Calculated properties

ZrCo6Zn6 (Immm, No. 71)
functional: r2SCAN
Zr 4d electron count per atom (filled states): 3.5
zirconium 4d band centre (filled states only, Fermi level at zero): -2.35 eV
Co 3d electron count per atom (filled states): 7.9
cobalt 3d band centre (filled states only, Fermi level at zero): -2.59 eV
Zn 3d electron count per atom (filled states): 10
zinc 3d band centre (filled states only, Fermi level at zero): -7.51 eV